DFT results

- O1-nickel dioxide: LDA (remark: doubtful: it relaxed to a cell whose proportions differ from the given one's by over 8%) hole effective mass (harmonic mean over directions) 3.154 m₀
- C4H10N2S4 (space group P2_1/c): rVV10 (remark: doubtful) hole effective mass (harmonic mean over directions) 1.311 m₀
- Rb6O2ClBr (space group Cmmm): r²SCAN hole effective mass (harmonic mean over directions) 1.309 m₀
- CH4N2Se (space group Pnma), with the lattice vectors of CH4N2S: mBJ (remark: doubtful) hole effective mass (harmonic mean over directions) 1.293 m₀
- Ba2UCdO6 (space group Fm-3m): HSE (remark: doubtful) hole effective mass (harmonic mean over directions) 1.083 m₀
- Al3Ga3Sb2PAs3 (space group Cm): optB88-vdW hole effective mass (harmonic mean over directions) 0.163 m₀
- WSSe (space group P-6m2), +1% biaxial strain parallel to (0001): GLLB-SC hole effective mass (harmonic mean over directions) 0.737 m₀
- BaNb2O6 (space group Pmma): r²SCAN (remark: doubtful) hole effective mass (harmonic mean over directions) 2.113 m₀
- Zn2Mg2S3Se (space group R3m): PBEsol+D3 hole effective mass (harmonic mean over directions) 0.583 m₀
- Ta2Na2Se3S (space group P3m1), +1% biaxial strain parallel to (0001): GGA-PBEsol hole effective mass (harmonic mean over directions) 0.693 m₀, strain energy 1.887 meV atom⁻¹, mean in-plane normal stress in the tension-positive convention 1.685 GPa
- Ga2Sr3As4 (space group C2/c), +1.6% biaxial strain parallel to (100), zero out-of-plane strain: GGA-PBEsol hole effective mass (harmonic mean over directions) 0.189 m₀, strain energy 4.324 meV atom⁻¹, mean in-plane normal stress in the tension-positive convention 1.710 GPa
- IrSbP (space group P2_1/c): GGA-PBEsol (remark: doubtful) hole effective mass (harmonic mean over directions) 0.428 m₀
- Al3ScP4S12Se4 (space group P1): M11-L hole effective mass (harmonic mean over directions) 1.753 m₀
- GeH3BCl5NSi (space group P2_1/m): r2SCAN+D3(BJ) hole effective mass (harmonic mean over directions) 2.583 m₀
- CdI2-type ytterbium(II) iodide: rVV10 (remark: doubtful: two programs disagree under rVV10) hole effective mass (harmonic mean over directions) 5.350 m₀
- GaHg2NaS4 (space group I-42m), +2.25% biaxial strain parallel to (001), zero out-of-plane strain: SOGGA hole effective mass (harmonic mean over directions) 0.281 m₀, strain energy 8.109 meV atom⁻¹, mean in-plane normal stress in the tension-positive convention 2.439 GPa
- InHg2LiS4 (space group Pmn2_1): GGA-PBEsol hole effective mass (harmonic mean over directions) 0.448 m₀
- urea phase IV (CH4N2O), at 0.5 gigapascals: rVV10 hole effective mass (harmonic mean over directions) 3.388 m₀
- HfAg2SO6 (space group Fm-3m): TASK (remark: doubtful) hole effective mass (harmonic mean over directions) 4.740 m₀
- CdNa4As2 (space group R-3m), -1.2% biaxial strain parallel to (0001): GGA-PBEsol hole effective mass (harmonic mean over directions) 0.611 m₀, strain energy 1.278 meV atom⁻¹, mean in-plane normal stress in the tension-positive convention -0.625 GPa
- C6H2B2Cl2Se4 (space group P-1), at 2 gigapascals: HSE06+D3 (remark: doubtful) hole effective mass (harmonic mean over directions) 2.089 m₀
- C20H14N4 (space group P-1), at 6 gigapascals: rVV10 hole effective mass (harmonic mean over directions) 1.353 m₀
- C30H12S4 (space group P-1): LDA (remark: doubtful) hole effective mass (harmonic mean over directions) 6.707 m₀
- IGZO (space group R3m), +4.5% shear, axes [11-20] and [1-100]: vdW-DF-C09 (remark: doubtful) hole effective mass (harmonic mean over directions) 1.086 m₀